Computed values

With DFT-r2SCAN, we obtain for MgTaN₂ [I4₁/amd, tetragonal] a magnetic moment per atom of 0.00 μB/atom.
Calculations on SrCaSn [F-43m] with DFT-r2SCAN yield a heat of formation of -0.73 eV per atom.
Calculations on Li₅GeP₃ [Imm2, orthorhombic] with DFT-r2SCAN yield a shear modulus G of 37 GPa and a modulus of elasticity of 86 GPa.
With DFT-r2SCAN, we obtain for Sc₃VB₈ [P6/mmm, hexagonal] a shear modulus G of 218 GPa and a modulus of elasticity of 482 GPa.
Calculations on KAuS [Pnma, orthorhombic] with G0W0 from r2SCAN yield a computed difference between the direct and fundamental G0W0 band gaps without excitonic effects of 0.14 eV.
Calculations on Al₃₂O₄₇ [C2, monoclinic] with DFT-r2SCAN yield a volume of 8.6 Å^3/atom.
With Boltzmann transport at a constant relaxation time (r2SCAN's bands fitted to HSE06's, with spin-orbit coupling), we obtain for ZnGaAlGeN₄ [Pc, monoclinic] a maximum n-type power factor along the best axis at 600 K (τ = 10 fs) of 5.9 μW/(cm K²), a p-type PF_max (600 K, τ = 10 fs) of 39.0 μW/(cm K²), a p-type PF_max (best axis, 600 K, τ = 10 fs) of 47.9 μW/(cm K²), a thermoelectric power for 10²¹ holes/cm³ at 600 K assuming a constant relaxation time of 163 μV/K and a p-type PF_best/PF_worst at 600 K and the optimal doping for the best axis of 1.6.
Calculations on GdTa₃O₆ [P6₃22, hexagonal] with DFT-r2SCAN yield an incompressibility of 177 GPa.